Calculated properties

When Cu3SiTe4 (space group I-42m) is calculated with HSE06 hybrid DFT, the electronic density of states near the Fermi level (within about 0.4 eV) is 0.393 states/eV per atom. We ran M06-SX on C on the O site (6-fold site) in trigonal Ba3SrTa2O9 (space group P-3m1) (doped with 11.1% carbon) and found that its computed widest band gap in the vicinity of the Fermi level is 1.626 eV, its computed energy of the lowest unoccupied state relative to the highest occupied state is 1.626 eV and its total spin moment ms of the cell is 2 μB.